DFT results

Within r²SCAN molecular dynamics, the recoil ejection of HfF from the surface of reconstructed bare monoclinic HfO$_{2}$(001) with 2.8 nm⁻² of O sites then each taken by 2 F (kick along the outward normal to the group HfF as a whole with ligands that it shared with its neighbours, which has 4 Hf-O, 1 Hf-F and 1 F-Hf bonds to the surface and whose Hf lies 1.21 Å below the highest atom, 1.06 nm² cell at 0 K, one trajectory after a recoil of 21.16 eV, the departing fragment being the kicked atoms with any ligands that hung on them, less any that have broken away) is found to have a highest inward force on the departing fragment of 6.62 eV/Å and a rise of the departing fragment at the greatest force of 1.79 angstrom.
Within r²SCAN molecular dynamics, the recoil ejection of In from the surface of F-modified a-InGaZnO$_{4}$ (O → 2 F, 7.7 per nm²), initially bare (kick along the outward normal to the In atom, which has 2 In-O and 4 In-F bonds to the surface and lies 1.78 Å below the highest atom, 1.16 nm² cell at 0 K, one trajectory after a recoil of 8.822 eV, the departing fragment being the kicked atoms with any ligands that hung on them, less any that have broken away) (remark: may be off, as the trajectory didn't conserve energy well; a learned potential made the glass) is found to have a highest inward force on the departing fragment of 4.46 eV/Å and a rise of the departing fragment at the greatest force of 0.64 angstrom.
The recoil ejection of Cl from the surface of H-terminated Si(100)-(2×1) (one H per dimer atom) after addition of 3.4 HCl per nm² (kick along the outward normal to the Cl atom, which has 1 Cl-Si bond to the surface and is outermost, 1.18 nm² cell at 0 K, one trajectory after a recoil of 4.685 eV, the departing fragment being the kicked atoms with any ligands that hung on them, less any that have broken away) was studied in r²SCAN molecular dynamics, where its highest inward force on the departing fragment equals 2.78 eV/Å and its rise of the departing fragment at the greatest force equals 1.98 angstrom.